Simulation summary

At the vdW-DF-C09 level, a neutral missing Sc atom (next to 1 C and 2 N) in monoclinic Sc4CN (P2/m) (periodic cell with 24 atoms) shows a mean density of states in a window of roughly ±0.4 eV centred on E_F of 0.790 states/eV per atom.
At the DFT (LDA) level, an orthorhombic Ag3Au4(010) slab (Immm) (d_slab = 10.2 Å) shows a mean density of states in a window of roughly ±0.2 eV centred on E_F of 0.266 states/eV per atom.